{"formula": "SnSiGe2", "sg": "R3m", "case": "under +3% of biaxial strain in the (0001) plane ({111} on the underlying cubic axes)", "xc": "DFT (LDA)", "density of states within about 0.4 eV of the Fermi level [states/eV per atom]": 0.093}